First-principles data

r²SCAN+rVV10 run on Rb3Cu2Cl7 (space group Ccce) finished: formation energy per atom = -1.59 eV atom⁻¹
DFT-r2SCAN run on LaZn3P3 (space group P63/mmc) finished: formation energy per atom = -0.75 eV atom⁻¹